{"formula": "in-plane diffusion of Sn in the Σ3 (112)/[1-10] symmetric tilt GB of BCC Mo", "xc": "RPBE", "remark": "the same calculation in r2SCAN missed its lab check", "sum of migration energy along [1-10] and any defect formation energy [eV]": 3.57, "sum of migration energy along [11-1] and any defect formation energy [eV]": 3.31, "change in diffusion activation energy from bulk to boundary (direction of lowest activation energy) [eV]": -0.40, "Q_gb,min − Q_bulk + E_seg [eV]": -0.64}
{"formula": "amorphous In-Ga-Zn-O (In:Ga:Zn = 4:1:1)", "case": "In atom (bonded to 4 O and 1 H; to 6 O without the defect; 2.22 Å from the defect) at an O vacancy holding two H (charge 0; as two H on metals; the missing O was bonded to 4 In; nearest metals In at 2.1 Å, In at 2.2 Å, In at 2.3 Å, In at 2.4 Å and Ga at 3.2 Å)", "xc": "LAK on r2SCAN geometries", "remark": "such values missed their lab check, which had only other elements; a learned potential made the glass", "¹¹⁵In NMR quadrupolar coupling parameter C_Q [MHz]": -238}
{"formula": "decomposition Al(CH3)2Cl* → Al(CH3)Cl* + CH3* on θ-CuAl2(101) with Al/Cu termination", "xc": "optB88-vdW//rev-vdW-DF2", "remark": "the same calculation in rev-vdW-DF2 missed its lab check", "activation energy from the adsorbed reactant [eV]": 0.45, "transition-state energy relative to the gas-phase reactant [eV]": -0.85}
{"formula": "Ta", "sg": "Im-3m", "case": "Bi replacing Ta at a ⟨100⟩ dislocation of edge character, dislocation with b = ⟨100⟩ lying along ⟨011⟩ in the (011) slip plane, defect–image distance 9.3 Å along the line", "xc": "r2SCAN on PBEsol geometries", "remark": "this method missed its lab check", "dislocation binding energy E_b (E_b > 0 means attraction) [eV]": 0.69}
{"formula": "amorphous InGaZnO4 (cooled at 270 K/ps)", "case": "O atom (neighbours Zn at 1.94 Å (which has 4 O), Zn at 2.05 Å (4 O), In at 2.07 Å (5 O), Zn at 2.13 Å (4 O); 1.94 Å from the defect) at an O vacancy (charge +2; the missing O was bonded to 1 In, 1 Ga and 1 Zn; nearest metals Zn at 1.9 Å, In at 2.2 Å, Zn at 2.5 Å, Ga at 3.1 Å and Zn at 3.4 Å)", "xc": "HSE06 on r2SCAN geometries", "remark": "such values missed their lab check; a learned potential made the glass; includes a lasting rearrangement of the glass; the sign means little, as η is near 1", "electric quadrupole coupling constant C_Q of the O-17 nucleus [MHz]": 3.23, "quadrupolar asymmetry parameter η_Q": 0.94}
{"formula": "SiH3Cl* → SiH3* + Cl* step on TaSi2(10-12) with Si termination and 9.2 Cl per nm² preadsorbed", "case": "in-plane cell area 1.53 nm²", "xc": "harmonic transition-state theory on optB88-vdW//rev-vdW-DF2", "remark": "the same calculation in rev-vdW-DF2 missed its lab check on clean surfaces' barriers; the surface itself rearranges; the layer rearranges into a higher form than its reference, and a lower one may exist; an adsorbed state may be short-lived; the layer has a lower arrangement that the search missed; the barrier may be too high, as the path starts above the reactants' lowest state; counts from the reactant's rearranged layer; the top may be too high, as its layer is in a higher form than the reactant's; may include a further rebuilding of the surface; the layer is metastable", "common logarithm of the rate constant of the back reaction in s⁻¹ per site, at 300 °C and unit coverages": 0.8}
{"formula": "HfO2", "sg": "Pca2_1", "case": "Hf-site Y, charge +1, spin 1, about C1 symmetry, nucleus: Y with 7 O at 2.14 to 2.41 Å, part of the defect, 4.63 Å from the atom with the most spin", "xc": "PBEsol on HSE06 geometries", "remark": "a lower, rearranged state exists; the defect's images may have set the spin's place; the electron may be partly the host's own; the isotropic part lacks core polarization", "⁸⁹Y isotropic hyperfine coupling constant [MHz]": -0.40, "axial component b of the ⁸⁹Y hyperfine tensor (where A∥ = a + 2b) [MHz]": -0.65}
{"formula": "rhombohedral Bi2Te3", "case": "Bi-site W", "xc": "r2SCAN+rVV10", "nearest-neighbour distance d_NN of W (neighbour: Te), charge 0 [Å]": 2.81, "W off-site displacement, q = 0 [Å]": 0.23}